First-principles data

formula; system; theory; remark; non-dissociative adsorption energy (negative if bound) [eV]
clean W(110); "H2O adsorbed on a full inhibitor layer of benzenethiol (bound by PhSH → C6H5S* + ½ H2; 2.0 per nm²), surface cell area 1.48 nm²"; rev-vdW-DF2//r²SCAN+rVV10; r2SCAN+rVV10 missed its lab check on layers' densities and losses; -0.27
a-Si3N4 slab terminated by NH2 (4.3 nm⁻²) and NH (4.3 nm⁻²); "bis(ethylcyclopentadienyl)ruthenium adsorbed on a full inhibitor layer of pinacolborane (bound by HBpin + H* → BC6H12O2* + H2; 1.7 per nm²), less one molecule per cell,, surface cell area 1.16 nm²"; ωB97M-V//r²SCAN+rVV10; "not checked against measurements; one patch of a glass that a learned potential made; the slab has a lower form"; -1.30